Simulation summary

formula & symmetry & theory & remark & net magnetic moment μ [μB per atom] & measured \\
\hline
CMn3Sn & Pm-3m & r²SCAN & - & 0.0 & saturation moment per atom = 0.42 μB (perovskite, ferromagnetic, per Mn atom) \\
orthorhombic MgSiN2 & Pna21 & r²SCAN & - & 0.0 & - \\
Co2CuPt & P-3m1 & r²SCAN & the magnetic order is undecided & 0.0 & - \\
D022-MgAl3 & I4/mmm & r²SCAN & - & 0.0 & - \\
HPd3Y & Pm-3m & r²SCAN+rVV10 & - & 0.0 & - \\
NbSbSi & I4/mmm & r²SCAN & - & 0.0 & - \\
Cs3Cd2Cl2F5 & I4/mmm & r²SCAN & - & 0.0 & - \\
CsLiH2 & Pmna & r²SCAN & - & 0.0 & - \\
HfKLaO4 & P-421m & r²SCAN & - & 0.0 & - \\
N5Sc2Ti2Zr & C2/m & r²SCAN & - & 0.0 & - \\
As2CaSn & I4/mcm & r²SCAN+rVV10 & - & 0.0 & - \\
TmRhAl & Pnma & r²SCAN & 4f moments left out & 0.0 & - \\
BeGa2Se4 & I-4 & HSE06+D3 & - & 0.0 & - \\
AsO5V & C2 & r²SCAN+rVV10 & - & 0.0 & - \\
Pd2B & Pnnm & r²SCAN+rVV10 & - & 0.0 & - \\
Rh3ZnB & Pm-3m & r²SCAN & - & 0.0 & - \\
β-Ge2Mo & - & r²SCAN & - & 0.0 & - \\
B2ErFe2 & I4/mmm & GGA-PBEsol & 4f moments left out & 0.0 & - \\
Ga2IrNi2 & Immm & LDA & - & 0.0 & - \\
Li2PdCl6 & P-31m & r²SCAN+rVV10 & - & 0.0 & - \\
Al2Ni3Si & Cmmm & r²SCAN & - & 0.0 & - \\
KN6Na & C2/m & r²SCAN+rVV10 & - & 0.0 & - \\
Br9Cs3Sc2 & P63/mmc & r²SCAN+rVV10 & - & 0.0 & - \\
CGd3Sn & Pm-3m & r²SCAN & - & 4.4 & - \\